Within r2SCAN+rVV10, beta-Cu2HgI4 in I-42m is found to have an E_form of -0.25 eV per atom.